First-principles data

We ran PBEsol+SOC on ordered Fe3Ga0.5Al0.5 in No. 123 and found that its electronic DOS in a window of about ±0.4 eV centered on the Fermi energy is 0.699 states/eV per atom, its max. atomic spin moment ms is 2.349 μB and its magnitude of the largest atomic orbital magnetic moment is 0.064 μB.

We ran r2SCAN+rVV10 on Ti3Ni4 in No. 148 and found that its electronic DOS in a window of about ±0.4 eV centered on the Fermi energy is 0.771 states/eV per atom.

When Sc_Y in LaY2Pd9 in No. 123 (1 out of 4) is calculated with r²SCAN, the electronic DOS in a window of about ±0.4 eV centered on the Fermi energy is 0.428 states/eV per atom.

We ran r2SCAN+rVV10+SOC on a neutral Ag vacancy (5-fold site) in Sr2Ag3AlSn4 in P-4m2 (30-atom cell) and found that its electronic DOS in a window of about ±0.4 eV centered on the Fermi energy is 0.297 states/eV per atom.

We ran LDA on Pb_Mg in MgLaNi2As2 in No. 12 (1 out of 4) and found that its electronic DOS in a window of about ±0.4 eV centered on the Fermi energy is 0.547 states/eV per atom.

We ran HISS on Ga_Zn in Mg5Zn4 in No. 139 (1 out of 12) and found that its electronic DOS in a window of about ±0.4 eV centered on the Fermi energy is 0.285 states/eV per atom.

When CaAu in No. 63 is calculated with OFR2, the electronic DOS in a window of about ±0.4 eV centered on the Fermi energy is 0.510 states/eV per atom.

We ran vdW-DF-C09 on a neutral Co-on-Nb antisite (next to 5 Al, 7 Co and 4 Nb) in NbCoAl in Amm2 (36-atom cell) and found that its electronic DOS in a window of about ±0.4 eV centered on the Fermi energy is 1.004 states/eV per atom, its spin polarization P close to the Fermi level is -2.64 %, its total magnetization of the cell is 0.883 μB and its max. atomic spin moment ms is 0.636 μB.

We ran r²SCAN on neutral V_Ag in AgZnIn in No. 156 (27 atoms per supercell) (remark: doubtful) and found that its electronic DOS in a window of about ±0.4 eV centered on the Fermi energy is 0.314 states/eV per atom.

When YNi4Ga6 in No. 187 is calculated with BEEF-vdW, the electronic DOS in a window of about ±0.4 eV centered on the Fermi energy is 0.387 states/eV per atom.

When a neutral Sc vacancy in Sc2Se in P-3m1 (27-atom cell) is calculated with HISS, the electronic DOS in a window of about ±0.4 eV centered on the Fermi energy is 0.630 states/eV per atom.

When Al substituting for In in HfPd2In in P4/mmm (under +1.6% of biaxial strain in the (001) plane (on the ordered crystal's own axes), 1 in 8) is calculated with HISS, the electronic DOS in a window of about ±0.4 eV centered on the Fermi energy is 0.359 states/eV per atom.

We ran HSE06 on Lu_Nb in NbIr in No. 123 (x_Lu = 25%) and found that its electronic DOS in a window of about ±0.4 eV centered on the Fermi energy is 0.680 states/eV per atom.

When Ta3Pd7Au2 in I4/mmm is calculated with HSE03, the electronic DOS in a window of about ±0.4 eV centered on the Fermi energy is 0.397 states/eV per atom.

When Rb_Ba in BaYCu2Ge2 in No. 164 (1 out of 4) is calculated with GGA-PBEsol, the electronic DOS in a window of about ±0.4 eV centered on the Fermi energy is 0.406 states/eV per atom.

We ran BEEF-vdW on B substituting for C (site 7 of 8) in W3Si5C8 in Pm (1 in 16) and found that its electronic DOS in a window of about ±0.4 eV centered on the Fermi energy is 0.389 states/eV per atom.